C<sub>6</sub>GeSi<sub>5</sub> [R3, no. 146]
functional: r²SCAN
formation energy per atom: -0.24 eV atom⁻¹

HfIrMoZr [F-43m, no. 216]
functional: GGA-PBEsol
formation energy per atom: -0.55 eV atom⁻¹

AlBiCd<sub>2</sub>O<sub>6</sub> [R3, no. 146]
functional: vdW-DF-cx
formation energy per atom: -1.56 eV atom⁻¹

Cd<sub>3</sub>S<sub>2</sub>Se<sub>2</sub>Zn [Cm, no. 8]
functional: vdW-DF2
formation energy per atom: -0.71 eV atom⁻¹